Computed values

According to PBEsol on r2SCAN geometries, Al_Ti substitutional defect in amorphous Ti$_{42}$Si$_{8}$N$_{50}$ (averaged over the different sites) (remark: not checked against measurements; a learned potential made the glass; other atoms move most in some hops; some hops differ from the host atom's; sites were chosen for an easy hop of the host's atom) has an activation energy of the vacancy hop relative to Ti's own (barrier difference less binding) of -0.71 eV.

At the RPBE on r2SCAN geometries level, Ga_Ti substitutional defect in amorphous Ti$_{42}$C$_{17}$N$_{41}$ (averaged over the different sites) (remark: not checked against measurements; a learned potential made the glass; some hops end in hardly any well; some hops differ from the host atom's; sites were chosen for an easy hop of the host's atom) shows an activation energy of the vacancy hop relative to Ti's own (barrier difference less binding) of -1.23 eV.

At the r2SCAN level, Sn_Ti substitutional defect in amorphous Ti$_{42}$Si$_{8}$N$_{50}$ (averaged over the different sites) (remark: not checked against measurements; a learned potential made the glass; some hops differ from the host atom's; other atoms move most in some hops; sites were chosen for an easy hop of the host's atom) shows an activation energy of the vacancy hop relative to Ti's own (barrier difference less binding) of -1.04 eV.

At the RPBE on r2SCAN geometries level, Cu_Ti substitutional defect in amorphous Ti$_{42}$Si$_{8}$N$_{50}$ (averaged over the different sites) (remark: not checked against measurements; a learned potential made the glass; other atoms move most in some hops; some hops end in hardly any well; some hops differ from the host atom's; sites were chosen for an easy hop of the host's atom) shows an activation energy of the vacancy hop relative to Ti's own (barrier difference less binding) of -0.75 eV.

At the r2SCAN level, Ir_Ti substitutional defect in amorphous Ru$_{50}$Ti$_{50}$ (averaged over the different sites) (remark: this method missed its lab check; a learned potential made the glass; only 1 site gave a value; sites were chosen for an easy hop of the host's atom) shows an activation energy of the vacancy hop relative to Ti's own (barrier difference less binding) of 0.40 eV.

According to RPBE on r2SCAN geometries, Rh_Ti substitutional defect in amorphous Ti$_{42}$Si$_{8}$N$_{50}$ (averaged over the different sites) (remark: not checked against measurements; a learned potential made the glass; some hops don't start from their lowest state; some hops differ from the host atom's; other atoms move most in some hops; sites were chosen for an easy hop of the host's atom) has an activation energy of the vacancy hop relative to Ti's own (barrier difference less binding) of 0.11 eV.

At the r2SCAN level, Sn_Ti substitutional defect in amorphous Ti$_{42}$C$_{17}$N$_{41}$ (averaged over the different sites) (remark: not checked against measurements; a learned potential made the glass; some hops differ from the host atom's; some hops end in hardly any well; sites were chosen for an easy hop of the host's atom) shows an activation energy of the vacancy hop relative to Ti's own (barrier difference less binding) of -1.46 eV.